Simulation summary

[optB88-vdW//rev-vdW-DF2] the reaction Ru(tmm)* → Ru(CH2C(CH)CH2)* + H* on Ru(0001), tmm: trimethylenemethane (remark: the same calculation in rev-vdW-DF2 missed its lab check): E_a from the adsorbed reactant = 0.43 eV
[scalar-relativistic r²SCAN] Pd–Pd pair (neutral atoms, isolated), lowest unrestricted SCF solution located: ⟨S²⟩(R = 0.35 Å) = 6.03, ⟨S²⟩(R = 0.4 Å) = 6.02, ⟨S²⟩(R = 0.45 Å) = 12.03, ⟨S²⟩(R = 0.5 Å) = 6.03, ⟨S²⟩(R = 0.6 Å) = 0.42, ⟨S²⟩(R = 0.7 Å) = 0.00
[rev-vdW-DF2] COH adsorbed on the Ir (111) facet: net atoms-in-molecules (AIM) charge of the adsorbate = -0.21 e, adsorption-induced work function shift Δφ for a surface area of 1.03 nm² per adsorbate = -0.36 eV, highest-frequency harmonic mode of the adsorbate = 3553 cm⁻¹
[transition-state theory on HSE06-D3(BJ)//r²SCAN+rVV10 (no better than guessing on published processes)] bare Si(100), with buckled dimers (p(2×2)) versus methylated amorphous SiO2 (a model of SiOCH), with 2.8 Si-CH3 and 1.4 OH per nm², initial uptake of SiHCl3 with no inhibitor, under 10 Pa of precursor (remark: r2SCAN+rVV10 missed its lab check on sticking probabilities; first steps on ideal surfaces, not a film's selectivity; one patch of a glass that a learned potential made; the slab may have a lower form; this approach missed its lab check on selectivity; uptake on SiOCH may be too high): log10 of the ratio of the uptake rate on bare Si to that on SiOCH at 400 °C = 6.2, log10 of the ratio of the uptake rate on bare Si to that on SiOCH at 500 °C = 5.5, log10 of the ratio of the uptake rate on bare Si to that on SiOCH at 600 °C = 4.8
[r2SCAN meta-GGA] AuAl (P21/m), jump of one host Al atom into a neighboring Al vacancy, 2.94 Å jump with fractional vector -0.11, -0.5, 0.36, from the 2e Al site whose nearest neighbor is Au at 2.59 Å to an equivalent one, cell with β = 92° (remark: not checked against measurements): energy barrier E_b = 0.71 eV
[a collision-limit estimate on ωB97M(2)//PBE0-D3(BJ)] the gas-phase reaction BiMe2Ph → BiMe2 + Ph (remark: not checked against measurements): log10 of an upper bound on the high-pressure rate constant in s⁻¹ at 200 °C = -10.2, log10 of an upper bound on the high-pressure rate constant in s⁻¹ at 300 °C = -5.1, log10 of an upper bound on the high-pressure rate constant in s⁻¹ at 400 °C = -1.5
[rev-vdW-DF2 on r²SCAN+rVV10 geometries] amorphous InGaZnO₄ network, one H2 molecule, single-cell bottleneck in a ring containing 3 gallium, 1 indium and 4 oxygen atoms, center-to-nearest-atom distance 1.88 Å in the pristine glass, closest approach 1.95 Å between H and O (remark: not checked against measurements; a learned potential made the glass; for the intact gas, which may also react with the glass): E_TS − E_gas for permeation (TS: highest point of the easiest path through the glass, gas: free-gas reference state) = 1.69 eV, diffusion energy barrier ΔE_diff (top of the easiest pathway through the glass, with the lowest-energy site as zero) = 1.71 eV
[r²SCAN+SOC] TaBe12 (I4/mmm), r2SCAN structure: (ρ₀λ)_a, constant mean free path = 20.6 ×10⁻¹⁶ Ω m², c-axis ρ₀λ figure of merit in the constant-mean-free-path approximation = 11.4 ×10⁻¹⁶ Ω m², resistivity scaling figure of merit ρλ (constant-λ approximation, from orientation-averaged σ) = 16.2 ×10⁻¹⁶ Ω m²
[r²SCAN+rVV10] theta-Al₂O₃ (010) slab model (space group C2/m, 12 cation layers, no substrate), indexing cell: 11.8 × 2.9 × 5.6 Å, adsorbates: none (remark: not checked against measurements): average bond length in cation layer 1 from the surface with the higher vacuum level = 1.757 Å, average bond length in cation layer 2 from the surface with the higher vacuum level = 1.795 Å, average bond length in cation layer 3 from the surface with the higher vacuum level = 1.846 Å, average bond length in cation layer 4 from the surface with the higher vacuum level = 1.849 Å, average bond length in cation layer 5 from the surface with the higher vacuum level = 1.850 Å, average bond length in cation layer 6 from the surface with the higher vacuum level = 1.849 Å
[PBE0-D3(BJ)//ωB97X-D3(BJ)] removal of one chlorine atom from an isolated GeCl₃(O₂CH) molecule to leave GeCl₂(O₂CH) (remark: not checked against measurements): BDE(0 K) = 3.71 eV
[scalar-relativistic r²SCAN] an isolated pair of neutral P and Zn atoms, lowest electronic state found: highest occupied molecular orbital energy at a separation of 1.1 Å = -6.45 eV, highest occupied molecular orbital energy at a separation of 1.2 Å = -6.18 eV, highest occupied molecular orbital energy at a separation of 1.3 Å = -5.94 eV, highest occupied molecular orbital energy at a separation of 1.4 Å = -5.72 eV, highest occupied molecular orbital energy at a separation of 1.5 Å = -5.53 eV, highest occupied molecular orbital energy at a separation of 1.6 Å = -5.35 eV
[HSE06 hybrid DFT] Si interstitial within a freestanding 2H-MoS₂ monolayer (remark: the same atoms are lower as another defect; the spin is unsure; such sites, shapes and spins missed their lab check): overall spin moment when the charge is +1 = 3 Bohr magnetons